DFT results

1. C3H12NNaO8P2 (P-1), Cl on O's site, site 2i at 0.36 0.3 0.97, in equilibrium with the phases into which the crystal would decompose: r²SCAN+rVV10 with HSE06 band edges formation energy with Fermi level at valence band top (charge +1) -2.00 eV, formation energy with Fermi level at valence band top (charge -1) 4.42 eV
2. monoclinic Ge$_{2}$SiS$_{4}$ (No. 14), (010)-oriented surface, outermost layer S, subsurface 2 S, from the bulk band edges: r²SCAN+rVV10 ionization potential 6.16 eV